DFT results

formula & space group & theory & magnetization M [μB per atom] \\
\hline
Rh₂Cd₂Tl & No. 123 & r²SCAN & 0.00 \\
ReOCl₃ & No. 14 & r2SCAN+rVV10 & 0.00 \\
Na₂CdGeS₄ & No. 82 & HSEsol & 0.00 \\
NiCoO₄ & No. 10 & r²SCAN & 0.00 \\
Sr₃Fe₂Si₃O₁₂ & No. 230 & r²SCAN & 0.00 \\
C2N2S2 & C2 & rev-vdW-DF2 & 0.00 \\
Ac₂CoTiO₆ & No. 12 & r2SCAN+U & 0.00 \\
LiCoSiO₄ & No. 74 & r²SCAN & 0.00 \\